Within GW (G0W0@r2SCAN), LiC5H3O2N4·2H2O (P1) is found to have a computed minimum direct band gap of 5.97 eV, a QP renormalization factor Z_VBM of 0.80 and a CBM quasiparticle weight Z of 0.82.

Mg4Rh2Cu (R-3m) was studied in r2SCAN meta-GGA, where its dNN(Mg–Rh) equals 2.58 Å and its dNN(Mg–Cu) equals 2.70 Å.

Within r2SCAN meta-GGA, SrFeTa2N4 (Cmcm) is found to have a magnetization M of 0.00 Bohr magnetons per atom.

C4H6O2N2 (Pc) was studied in r2SCAN+rVV10, where its occupation n_2p per C atom equals 2.5, its occupied C 2p band center relative to the valence band maximum equals -4.87 eV, its occupation n_1s per H atom equals 0.6, its occupied H 1s band center relative to the valence band maximum equals -5.48 eV, its occupation n_2p per O atom equals 4.7 and its occupied O 2p band center relative to the valence band maximum equals -2.99 eV.

PaOSBr (R3m) was studied in r2SCAN+rVV10, where its electron effective mass for density of states calculations equals 27 m_0, its Nc at 300 K equals 3.5e+21 cm⁻³, its energy offset of the second conduction band from the first equals 0.06 eV, its mh* equals 1.6 m_0, its valence-band density-of-states effective mass equals 2.7 m_0 and its hole effective density of states (Nv) at 300 K equals 1.1e+20 cm⁻³.

Within r2SCAN meta-GGA, SrCPH6I3 (Pm) is found to have an EFG tensor eigenvalue Vzz for Sr of -0.95 ×10²¹ V/m², an EFG asymmetry parameter η at the Sr site of 0.08, a magnitude of the Sr quadrupole coupling constant of 7.04 MHz, a highest nuclear quadrupole resonance frequency of strontium of 1.17 MHz, an EFG tensor eigenvalue Vzz for C of 1.77 ×10²¹ V/m² and an EFG asymmetry parameter η at the C site of 0.08.

Within r2SCAN+rVV10, C26H24MnN6O2S2 (P-1) is found to have a hull distance of 207 meV per atom, a cohesive energy of the solid of 5.03 eV per atom and a density ρ of 1.60 g cm⁻³.

Al1 Ni1 (Pmmn) was studied in r2SCAN meta-GGA, where its interband ε2 at 3 eV equals 11 and its interband ε2 at 5 eV equals 11.

Within r2SCAN meta-GGA, Cr1 Fe1 Ta2 (P4/mmm) is found to have a magnitude of ms(Fe) with SOC of 1.16 Bohr magnetons.

Cr1 Li2 Ni1 O8 P2 (P21/m) was studied in r2SCAN+U, where its enthalpy of formation equals -2.33 eV per atom.

Li4 Mn3 O7 (P-1) was studied in r2SCAN+U, where its enthalpy of formation equals -2.16 eV per atom.

Within r2SCAN meta-GGA, Cd1 Cl2 Cs2 O6 V2 (Cm) is found to have an electron effective mass for density of states calculations of 15 m_0, a Nc at 300 K of 1.5e+21 cm⁻³, an energy offset of the second conduction band from the first of 0.07 eV, a mh* of 1.2 m_0, a valence-band density-of-states effective mass of 2.2 m_0 and a hole effective density of states (Nv) at 300 K of 8.2e+19 cm⁻³.

Within r2SCAN+rVV10, As2 Cd2 Sr1 (P-3m1) is found to have a valence-band separation Ev1 − Ev2 of 0.00 eV.

Within r2SCAN meta-GGA, Au1 Cu1 Zn2 (I-4m2) is found to have an interband ε2 at 0.5 eV of 46, an interband ε2 at 0.75 eV of 31, an interband ε2 at 1 eV of 18, an interband ε2 at 1.25 eV of 31, an interband ε2 at 1.5 eV of 29 and an interband ε2 at 2 eV of 18.

Pd7 Te2 Y1 (I4/mmm) was studied in r2SCAN meta-GGA, where its occupation n_4d per Y atom equals 1.9, its yttrium 4d band centre (filled states only, Fermi level at zero) equals -3.01 eV, its occupation n_4d per Pd atom equals 9.3, its palladium 4d band centre (filled states only, Fermi level at zero) equals -2.99 eV, its occupation n_5s per Te atom equals 1.7 and its tellurium 5s band centre (filled states only, Fermi level at zero) equals -12.83 eV.

Within r2SCAN meta-GGA, Mg1 Pd1 Sc4 Zn2 (R-3m) is found to have a dNN(Sc–Pd) of 2.73 Å, a dNN(Sc–Zn) of 2.82 Å and a dNN(Sc–Mg) of 3.00 Å.

Within r2SCAN+rVV10, Cl2 Se1 Sr2 (R-3m) is found to have an ab-plane hole mass of 1.4 m_0.

Within r2SCAN+rVV10, KEuHgBi (F-43m) is found to have a magnetisation μ0M of 0.64 T.

Ni2 Zr3 (P4/mbm) was studied in r2SCAN meta-GGA, where its hyperbolic bandwidth equals 0.00 eV and its average interband dielectric loss factor ε″ over the 800–2500 nm band equals 57.

Cu1 Ga3 Hf3 (C2/m) was studied in r2SCAN meta-GGA, where its average volume per atom equals 17.4 Å³ per atom.

Li1 Mn1 S5 Y2 (Cmc21) was studied in r2SCAN meta-GGA, where its average Li Bader charge equals 0.89 e, its average Y Bader charge equals 2.04 e, its average Mn Bader charge equals 1.24 e and its average S Bader charge equals -1.24 e.

Within r2SCAN meta-GGA, LaZrTi (P4/nmm) is found to have an average La Bader charge of 0.22 e, an average Zr Bader charge of -0.27 e and an average Ti Bader charge of 0.05 e.

Sb3 Y5 (P63/mcm) was studied in r2SCAN+rVV10, where its magnetization M equals 0.15 Bohr magnetons per atom.

Within r2SCAN meta-GGA, M'-type ErTaO4 is found to have an EFG tensor eigenvalue Vzz for Ta of -30.4 ×10²¹ V/m², an EFG asymmetry parameter η at the Ta site of 0.20, a magnitude of the Ta quadrupole coupling constant of 2332 MHz and a highest nuclear quadrupole resonance frequency of tantalum of 498 MHz.